Simulation summary

1. theta-aluminium oxide, oxygen–aluminum divacancy (V_O–V_Al), most stable configuration of each charge state: r²SCAN (remark: not checked against measurements) transition level ε(+/0) measured from the VBM 0.14 eV, pressure coefficient of the (+1/0) transition level relative to the valence band maximum -12 meV/GPa, shift per unit pressure of the (+1/0) trap depth measured from the conduction band edge, EC − ET 57 meV/GPa
2. bare Ru(0001), reaction Ru(chd)(CO)3 → Ru(chd)(CO)2* + CO* (Ru(chd)(CO)3 = tricarbonyl(1,3-cyclohexadiene)ruthenium) at a full inhibitor layer of butanethiol (bound by BuSH → C4H9S* + ½ H2; 5.7 per nm²), less one molecule per cell,, 1.57 nm² cell, gas at 10 Pa: transition-state theory on rev-vdW-DF2//r2SCAN+rVV10 (remark: not checked against measurements; from a constrained structure, not a true saddle; other bonds change too; the inhibitors move aside, over an unknown barrier; the top may be a constrained point on the way into the layer; with estimated vibrations) log10(net TOF / s⁻¹) at 150 °C, without competing reactions -18.8, log10(net TOF / s⁻¹) at 250 °C, without competing reactions -15.9, log10(net TOF / s⁻¹) at 350 °C, without competing reactions -13.9